Simulation summary

HfO2(001) (monoclinic, clean surface), Cl atom (in Cl3Ti; bonded to Ti) of reacted TiCl4 (split into Cl3Ti (on Hf and O) and Cl (on Hf)), areal coverage of 0.95 per square nanometer; r2SCAN ΔSCF on r2SCAN+rVV10 geometries (remark: its lab check passed, but had no case like this; the surface is metastable, as it has a lower form; other products may be lower); Cl 2p3/2 BE (vs. E_vac of the adsorbate-free surface, one-point calibration to experiment): 204.39 eV
Ru(0001), with a full layer of H in fcc hollows, band of the up-and-down vibration of H bonded to three Ru (16 modes per cell), 1.0 nm² surface cell; rev-vdW-DF2 (remark: such values missed their lab check in r2SCAN+rVV10); harmonic vibrational frequency (intensity-weighted average): 1177 1/cm
wurtzite ZnO containing 16.7 at.% magnesium relative to total cations, (0001) film, +1% biaxial strain, one Zn40Mg8O48 SQS; r²SCAN (remark: not checked against measurements); lattice constant a: 3.273 Å; cell length c: 5.137 Å
Cl loss from SiClN(C(CH3)(NCH(CH3)2))(CH(CH3)2)* to give SiN(C(CH3)(NCH(CH3)2))(CH(CH3)2)* and Cl* on Ni-terminated δ-Ni2Si(100) (cell with b < a < c); RPBE//rev-vdW-DF2; activation energy from the adsorbed reactant: 0.28 eV
clean GaAs(110), reaction SiH4(g) → SiH3* + H* (dissociative adsorption; SiH3 goes to the As atom and H to the Ga atom) at two top atoms that surface each other across a trough (bare Ga and bare As), 1.35 nm² cell; HSE06-D3(BJ)//r2SCAN+rVV10 (remark: not checked against measurements); E_ads of the unreacted molecule (negative = bound): -0.47 eV; energy of the product relative to the separated reactants: -0.42 eV
surface reaction cyclo[CCHCHCCHCH](a) → CHCHCCHCHC(a) on the W(110) facet; r2SCAN+rVV10//rev-vdW-DF2 (remark: not checked against measurements); energy of reaction with all species adsorbed separately: -1.63 eV
bare Rh(111), N atom (in C2H6N; bonded to 2 C, and to 2 Rh of the surface) of reacted Sn(NMe2)4 (split into C6H18N3Sn (on Rh) and C2H6N (on Rh)), coverage 1.01 per nm²; RPBE ΔSCF on r2SCAN+rVV10 geometries (remark: not checked against measurements; other products may be lower); N 1s binding energy shift with respect to N bound to 2 C and one Sn in gas-phase TDMASn after adding the work function of the adsorbate-free surface: 0.13 eV
NH2/NH-terminated β-Si3N4(0001) (6.0 NH2 nm⁻², 6.0 NH nm⁻²), band of the symmetric N-H stretch of hydrogen-bonded NH2 bonded to Si (the lower in wavenumber of 2 such; 2 modes per cell) at the reacting site after the step N-MoF5* + NH3 → N-MoF4(NH2)* + HF (earlier: MoF6 binds at N-H and loses F as HF; one surface proton had also moved), 1.5 nm² surface cell; r2SCAN+rVV10 (remark: such values missed their lab check in r2SCAN+rVV10; the product may have lower forms; rough for a hydrogen-bonded group); anharmonic frequency (Morse estimate): 3312 1/cm